Computed values

- ringwoodite (Mg$_2$SiO$_4$), (100) face: DFT-r2SCAN ionization potential 7.73 eV
- TmZrGa$_4$ (C2/m), (11$\bar{1}$) face: DFT-r2SCAN electron work function 4.53 eV
- Cu$_{14}$Hg$_3$Si$_7$Se$_{24}$ (P1): r2SCANh calculated SOC-corrected band gap 0.68 eV, ρ$_{calc}$ 5.71 g/cm3, ΔE vs. competing phases 49 meV per atom
- Hf$_2$NbMo$_2$C$_4$H (C2/m), (010) face: DFT-PBEsol specific surface energy 1.69 J/m²
- Ba$_2$PdSn (P2$_1$/m): DFT-r2SCAN average volume per atom 36.1 Å³/atom
- Tb$_3$H$_5$Se$_2$ (P6$_3$/mmc): DFT-r2SCAN ρ$_{calc}$ 7.64 g/cm3, ΔE vs. competing phases -4 meV per atom
- MgPtSn (F$\bar{4}$3m), (331) face: DFT-r2SCAN specific surface energy 1.05 J/m²
- NaBa$_4$Lu$_2$ScH$_6$O$_6$ (P4nc): DFT-r2SCAN magnetic moment 0.00 μB/atom
- NaCoTiO4 (P21/m): DFT-r2SCAN magnetic moment 0.00 μB/atom
- Sc$_2$HfO$_5$ (P$\bar{1}$): DFT-r2SCAN static dielectric constant κ 20.5
- HgIn2TiS6 (I41/amd), (001) surface: r2SCAN+rVV10 specific surface energy 0.34 J/m²
- VFe$_4$Co$_3$ (R$\bar{3}$m): DFT-r2SCAN ρ$_{calc}$ 8.03 g/cm3, ΔE vs. competing phases 67 meV per atom, crystal binding energy relative to isolated atoms 4.82 eV per atom, Fermi-level density of states 0.44 per eV per atom